When Be$_2$Hg$_2$MgTe$_5$ [Imm2, No. 44] is calculated with r2SCAN, the E$_{form}$ is -0.41 eV/atom.
We ran LDA on AgWZr$_2$ [P4/mmm, No. 123] and found that its E$_{form}$ is -0.04 eV/atom.
When Rb$_2$GeCl$_4$ [C2/m, No. 12] is calculated with PBEsol, the E$_{form}$ is -1.50 eV/atom.
When Hf2NbSe6 [C2/m] is calculated with r²SCAN+D3(BJ) (remark: doubtful: it includes the strain energy of another functional's geometry), the E$_{form}$ is -1.31 eV/atom.
We ran HSE06 on CoPt$_2$PdGe$_2$ [P-6m2, No. 187] (remark: doubtful: it includes the strain energy of another functional's geometry) and found that its E$_{form}$ is -0.19 eV/atom.
When CdAsP [I2$_1$2$_1$2$_1$, No. 24] is calculated with r2SCAN, the E$_{form}$ is -0.14 eV/atom.
We ran HSE06 on ZrBa$_2$S$_2$Te$_2$ [I4/mmm, No. 139] and found that its E$_{form}$ is -1.94 eV/atom.
We ran r2SCAN on Ga$_3$Sr$_3$Si$_2$SbO$_{14}$ [P321, No. 150] and found that its E$_{form}$ is -2.74 eV/atom.
We ran LDA on ordered Sn$_{0.625}$Ge$_{0.375}$O [P4mm, No. 99] (P4mm-type order, 17% pairs of dissimilar atoms) (remark: doubtful: it includes the strain energy of another functional's geometry) and found that its E$_{form}$ is -1.45 eV/atom.
When In$_4$As [P-3m1, No. 164] is calculated with RPA@r²SCAN (remark: doubtful: it includes the strain energy of another functional's geometry), the E$_{form}$ is 0.10 eV/atom.
We ran RPA@PBEsol on manganese carbodiimide (MnCN$_2$) [P6$_3$/mmc, No. 194] (remark: not the ground state; doubtful: it includes the strain energy of another functional's geometry) and found that its E$_{form}$ is -0.12 eV/atom.
We ran LDA on In4AlP3As2 [Imm2] and found that its E$_{form}$ is -0.28 eV/atom.
When Ir$_2$PtGe$_4$ [R-3m, No. 166] is calculated with PBEsol, the E$_{form}$ is -0.31 eV/atom.
When Sn$_2$GaNi$_4$Sb [I4/mmm, No. 139] is calculated with r2SCAN, the E$_{form}$ is 0.15 eV/atom.
We ran r²SCAN+D3(BJ) on LiAgGa2Se4 [I-4] and found that its E$_{form}$ is -0.79 eV/atom.
We ran r2SCAN on Mg$_5$PbS$_4$Se$_2$ [P3m1, No. 156] and found that its E$_{form}$ is -1.40 eV/atom.
We ran BEEF-vdW on Nb2Ru3Sn2 [R3m] and found that its E$_{form}$ is -0.29 eV/atom.
When RhIrMo$_6$ [Pm-3, No. 200] is calculated with r2SCAN, the E$_{form}$ is -0.04 eV/atom.
When GaNi$_4$Ca$_4$ [C2/m, No. 12] is calculated with HSE06, the E$_{form}$ is -0.21 eV/atom.
We ran PBEsol on Ca2OsBiO6 [R-3] and found that its E$_{form}$ is -1.91 eV/atom.
When ZnCd$_3$S$_3$Te [Amm2, No. 38] is calculated with r2SCAN, the E$_{form}$ is -0.55 eV/atom.
When Hf2TiS6 [P-31m] is calculated with optPBE-vdW, the E$_{form}$ is -1.66 eV/atom.
When SnHfO$_4$ [I-4m2, No. 119] is calculated with r2SCAN, the E$_{form}$ is -2.84 eV/atom.
When zirconium monosulfide (ZrS) [P4/nmm, No. 129] is calculated with HSE06, the E$_{form}$ is -1.61 eV/atom.